First-principles data

At the PBEsol with a finer k-mesh on r²SCAN+rVV10 geometries level, (001)-oriented polar orthorhombic Hf0.5Zr0.5O2 (space group Pca2_1) between short-circuited (110)-oriented tungsten electrodes (8 cation planes thick, ordered alloy, bcc W strained to fit the film, abrupt single-domain model, polarization counted from cubic fluorite, polarized from bottom to top, with one O moved from the film's outermost layer into the electrode at the top interface, one per 79 Å², neutral cell) (remark: not checked against measurements; an unfinished lab check has two electrodes in the wrong order) shows an energy cost of moving the O atom from the film into the electrode of 3.03 eV. According to PBEsol on r²SCAN+rVV10 geometries, (001)-oriented polar orthorhombic Hf0.5Zr0.5O2 (space group Pca2_1) between short-circuited (110)-oriented molybdenum electrodes (8 cation planes thick, ordered alloy, bcc Mo strained to fit the film, abrupt single-domain model, polarization counted from cubic fluorite, polarized from bottom to top, with one O moved from the film's outermost layer into the electrode at the top interface, one per 79 Å², neutral cell) (remark: not checked against measurements; an unfinished lab check has two electrodes in the wrong order) has an energy cost of moving the O atom from the film into the electrode of 2.34 eV.